Calculations on the (0 1 0) face of monoclinic GaAl₄As₂Sb₃ [Cm, No. 8] (4.2 Å slab) with GGA-PBEsol yield a calculated E_g of 1.46 eV.